First-principles data

With r²SCAN on HSE06 geometries, we obtain for the C_O–W_Hf pair in m-HfO2 (charge +1, spin 1/2, on the O site with 4 Hf at a mean 2.20 Å, about C1 symmetry, nucleus: Hf with 6 O at 2.02 to 2.29 Å and 1 C at 2.33 Å, 2.33 Å from the atom with the most spin) (remark: hardly checked against measurements for such a metal; this charge is never the stable one; the isotropic part lacks core polarization) a Hf-177 isotropic HFCC of 15.7 MHz and a ¹⁷⁷Hf dipolar HFC A_dip (A∥ = A_iso + 2A_dip) of 3.20 MHz.